Computed values

Calculations on monoclinic YTaO4(001) with a tetragonal Ca3BN3(110) overlayer with r2SCAN+rVV10 with HSE06 band edges yield a valence-band edge of the film above that of the substrate of 3.81 eV and a conduction-band edge of the film above that of the substrate of -0.535 eV.
With r2SCAN, we obtain for Pt2PdSc4 (space group R-3m) a bulk modulus B_0 of 117 GPa.